P4/nmm ZrSiS(001) on Fm-3m Cu(100), fit 2 / r²SCAN+rVV10 / separation work: 1.46 J/m^2 / shortest interatomic distance across the interface: 2.20 Å / contact potential difference: 0.259 eV
cubic Ga3Lu (space group Pm-3m) / DFT (r2SCAN) / calculated density: 8.84 g cm⁻³ / energy above the lowest-energy combination of other phases: -25 meV atom⁻¹ / crystal binding energy relative to isolated atoms: 3.71 eV atom⁻¹ / N(EF): 0.41 per eV per atom